Task: estimate the rev-vdW-DF2 result for SiH4 adsorbed on Si-terminated NiSi2(111) (remark: this method missed its lab check).
Answer: Ead (negative = bound) -0.21 eV

Task: estimate the rev-vdW-DF2 result for the reaction Si2H6* → SiH3SiH2* + H* on Mo(111) (remark: this method missed its lab check; it probably has a faster way to split).
Answer: activation energy from the adsorbed reactant 0.04 eV and transition-state level on the energy profile, with the gas-phase reactant as zero -1.98 eV

Task: estimate the r2SCAN+rVV10 result for the reaction Ge2H6(g) → Ge2H5* + H* (dissociative adsorption) at two neighbouring rebonded atoms at a step's foot (bare Si and bare Si) on clean 2×1-reconstructed Si(001) surface containing rebonded SB steps (cell cross-section 4.73 nm² parallel to the surface) (remark: this method missed its lab check on barriers; other bonds change too; the steps were kept buckled, though a level form with spins is lower in some methods).
Answer: transition-state energy relative to the adsorbed state 0.18 eV

Q: What does r2SCAN+rVV10 give for Pt adatom on freestanding O-doped divacancy graphene with 4 O atoms substituted at the vacancy edge (remark: this method missed its lab check)?
A: The −ΔE_ads at the most stable site, relative to the free atom is 2.71 eV, the relative energy of the permeation transition state (reference: isolated atom) is -0.32 eV, the formation energy at the most stable site, referenced to bulk Pt is 3.40 eV, the ETS for penetration vs. bulk Pt is 5.79 eV, the energy relative to an adatom on the pristine sheet at its deepest site is -0.96 eV and the saddle-point energy for permeation through the sheet, relative to an adatom on the pristine sheet is 1.42 eV.

Q: What does r2SCAN + T-matrix and Boltzmann transport give for a Nb-on-Ga substitution (Nb_{Ga}) in Ga1 In1 O4 Zn1 in R3m (ordered host, 1×10²⁰ defects per cm³ in charge state +2, excluding free-carrier scattering) (remark: this method missed its lab check on dopants that give free carriers; the defect's scattering is probably a little low; the real, disordered material conducts heat much less well)?
A: The κL (⊥ c, 300 K) is 23.9 W/(m K) and the lattice thermal conductivity along the c axis at 300 K is 18.4 W/(m K).

Q: What does HSE06 give for an interstitial O atom (Oᵢ) in 4H-SiC (4H polytype, charge +1, spin 1/2, about Cs symmetry, nucleus: C with 1 O at 1.39 Å and 2 Si at 1.81 Å, with the most spin)?
A: The smallest-magnitude principal component of the carbon-13 HFC tensor is 2.66 MHz, the ¹³C hyperfine tensor eigenvalue with the second-largest absolute value is 6.21 MHz, the largest-magnitude principal value of the ¹³C hyperfine tensor is 215 MHz and the core-polarization contribution to the ¹³C isotropic hyperfine coupling constant is -80.3 MHz.

Task: estimate the RPBE//rev-vdW-DF2 result for the (100) surface of RhAl in Pm-3m (outer planes as cut: Al/Rh/Al/Rh at depths of 0.0/1.5/3.0/4.5 Å) (remark: not checked against measurements).
Answer: surface energy per unit area (at mid-range chemical potentials) 2.54 J/m^2

Q: What does HSE06 + one-dimensional multiphonon theory give for a Cu-on-Hf substitution (Cu_{Hf}) in baddeleyite-type HfO₂ (net spin moment: 1 μB for charge 0, 2 μB for charge -1, metastable defect configuration for charge -1) (remark: the same atoms are lower as another defect; the host also self-traps holes; near or past the s-wave limit, so it only shows fast capture; such values missed their lab check badly, and real capture can be far faster)?
A: The σp (direct multiphonon, 300 K, q = -1) is 1.6e-14 cm², the σp (direct multiphonon, 150 K, q = -1) is 3.1e-14 cm², the σp (direct multiphonon, 450 K, q = -1) is 1e-14 cm², the hole capture coefficient Cp at 300 K by direct multiphonon capture, initial charge state -1 is 1e-07 cm³/s and the Ea of the hole-capture cross-section σp(T) around 300 K (initial charge state q = -1) is -0.03 eV.

Q: What does transition-state theory on HSE06-D3(BJ)//r2SCAN+rVV10 give for the reaction N-H* + Ru(EtCp)(dmpd) → N-Ru(EtCp)* + Hdmpd (Ru(EtCp)(dmpd) = (2,4-dimethylpentadienyl)(ethylcyclopentadienyl)ruthenium) on amorphous Si3N4 with 4.3 NH2 and 4.3 NH per nm² (1.16 nm² cell, gas at 10 Pa) (remark: r2SCAN+rVV10 missed its lab check on sticking probabilities; crowded by its periodic images; its edge-sharing tetrahedra may be unusually reactive; one patch of a glass that a learned potential made; the product can fall back, so it assumes a further step that takes 1 s; the saddle may be that of another motion; the slab has a lower form)?
A: The log10(net TOF / s⁻¹) at 150 °C, without competing reactions is -12.2, the log10(net TOF / s⁻¹) at 250 °C, without competing reactions is -9.1, the log10(net TOF / s⁻¹) at 350 °C, without competing reactions is -6.9 and the log10(net TOF / s⁻¹) at 450 °C, without competing reactions is -5.2.

Q: What does PBEsol ΔSCF on r2SCAN+rVV10 geometries give for a Cl atom (bonded to W, and to 2 Ru of the surface; one of 2 alike) of intact adsorbed WCl5 on bare Ru(0001) (coverage 0.99 per nm²) (remark: its lab check passed, but had no case like this; at best metastable, as a reacted form is lower)?
A: The binding energy Eb of the chlorine 2p3/2 level with respect to the Fermi energy after calibration to one experimental line is 199.07 eV.

Task: estimate the ωB97M-V without VV10//ωB97X-D3(BJ) result for gaseous SeMe(vinyl) (name: methyl(vinyl)selenium) (remark: not checked against measurements).
Answer: mean electronic polarisability at zero frequency 10.1 Å3

Q: What does r2SCAN give for Mo on Zr's site in ZrO2 in P42/nmc (remark: the spin is unsure)?
A: The Mo local moment for q = -1 (PAW sphere) is 0.88 Bohr magnetons.

Q: What does transition-state theory on rev-vdW-DF2//r2SCAN+rVV10 (no better than guessing on published processes) give for the initial uptake of MoF6 with no inhibitor on bare Mo(110) versus bare amorphous Al2O3 (P_prec = 10 Pa) (remark: this method missed its lab check on sticking probabilities; first steps on ideal surfaces, not a film's selectivity; one patch of a glass that a learned potential made; this approach missed its lab check on selectivity; uptake on Mo(110) may be too high; uptake on bare Al2O3 may be too high)?
A: The log10 of the uptake rate on Mo(110) over that on bare Al2O3 (250 °C) is 0.0, the log10 of the uptake rate on Mo(110) over that on bare Al2O3 (400 °C) is 0.0 and the log10 of the uptake rate on Mo(110) over that on bare Al2O3 (550 °C) is 0.2.

Task: estimate the transition-state theory on rev-vdW-DF2//r2SCAN+rVV10 result for the reaction O-H* + TiCl4 → O-TiCl3* + HCl on amorphous Al₂O₃ surface bearing 7.2 OH groups per nm² (1.11 nm² slab cell, gas phase at 10 Pa) (remark: this method missed its lab check on sticking probabilities; one patch of a glass that a learned potential made; other bonds change too; the slab has a lower form; with estimated vibrations).
Answer: log10(net TOF / s⁻¹) at 150 °C, without competing reactions 4.3, log10(net TOF / s⁻¹) at 250 °C, without competing reactions 4.1, log10(net TOF / s⁻¹) at 350 °C, without competing reactions 3.5 and log10(net TOF / s⁻¹) at 450 °C, without competing reactions 2.9

Q: What does r2SCAN ΔSCF on r2SCAN+rVV10 geometries give for a surface O atom (bonded to Zn, and to Si of the adsorbate; accepting an H bond from O; 0.7 Å above the adsorbate-free surface's top heavy atom) beside reacted SiCl4 (split into Cl3Si (on O) and Cl (on Zn)) on hydroxylated wz-ZnO(0001) (5.6 μ-OH nm⁻²) (adsorption density 0.92 nm⁻²) (remark: its lab check passed, but had no case like this; the slab has an unscreened polarization field; other products may be lower)?
A: The ΔBE_final(O 1s) vs. substrate peak is 0.93 eV.

Task: estimate the RPBE//rev-vdW-DF2 result for the reaction Ni(CH₃N(CH₃)CHCH(CH₃)O)* → Ni* + CH₃N(CH₃)CHCH(CH₃)O* on Ni/Si-terminated NiSi(111).
Answer: activation energy from the adsorbed reactant 0.75 eV